crystal	space group	case	theory	remark	result
Hg3ZnS4	P-43m	neutral S vacancy, 32-atom cell, from the pure elements	PBEsol+D3	doubtful: it includes the strain energy of another functional's geometry	defect formation energy 2.5 eV
GaZn3Sr4	Pmm2	neutral Zn vacancy (site 3 of 3), 32-atom supercell, elemental reference states	MACE-MPA-0 (machine-learned potential)	doubtful: it relaxed to a cell whose proportions differ from the given one's by over 8%	defect formation energy 0.7 eV
Sr2Zr3O8	C2/m	(110) surface, 16.9 Å film	HISS	-	theoretical band gap 6.0 eV
(1 0 0) InTlF3 surface	I4/mmm	8.6 Å slab	PBEsol	-	surface energy 0.3 J/m²
(11-20) Cd2Mg2Se3Te surface	R3m	8.7 Å slab	PBEsol	-	surface energy 0.4 J/m²
In4PdSr	P21/m	La on the Sr site, on 1 of 4 sublattice sites	SG4	doubtful: it includes the strain energy of another functional's geometry	substitution energy -0.6 eV
(0 0 1) Li2O surface	P42/mnm	10.7 Å slab	EV93	-	ionization potential 4.5 eV
SnPb2SSe2	Cm	-	PBEsol	-	lattice constant a 7.325 Å; lattice constant b 4.229 Å; lattice constant c 10.36 Å; density 7.480 g/cm³; mean distance to the nearest neighbour 2.966 Å; mean distance from Se to its 6 nearest neighbours 3.023 Å